| Formula | Space group | Case | Method | Result |
|---|---|---|---|---|
| Ta-V-Sn compound Ta₃V₄Sn | P4/mmm, #123 | neutral point defect Sn_V, 32-atom supercell | PBEsol | density of states within about 0.4 eV of the Fermi level 1.100 states/eV per atom |
| Sc-Ru-Ni compound Sc₂RuNi | P4/mmm, #123 | - | PBEsol | density of states within about 0.2 eV of the Fermi level 0.413 states/eV per atom; shear modulus (Hill average) 63.63 GPa; Young's modulus (Hill average) 165.1 GPa; elastic constant C11 247.0 GPa; elastic constant C12 88.09 GPa; elastic constant C13 81.08 GPa |
| LaYSeS | R3m | Hf substituting for Y, 1 in 7 | HSE12s | density of states within about 0.4 eV of the Fermi level 0.372 states/eV per atom |
| ZrS₂I₂ | - | point defect Te_S (site 2 of 2) in a sheet, 1 in every 12 substituted | r2SCAN+rVV10 | electron affinity 4.59 eV |